Within r²SCAN, tetragonal SrPd<sub>2</sub>GaAl in P4/nmm is found to have a reflectance (450 nm) of 66 %, a reflectance (550 nm) of 70 %, a reflectance (633 nm) of 74 % and a reflectance (650 nm) of 75 %.
orthorhombic LaCu<sub>3</sub> in Pmmn was studied in r²SCAN, where its reflectance (450 nm) equals 49 %, its reflectance (550 nm) equals 54 %, its reflectance (633 nm) equals 66 % and its reflectance (650 nm) equals 68 %.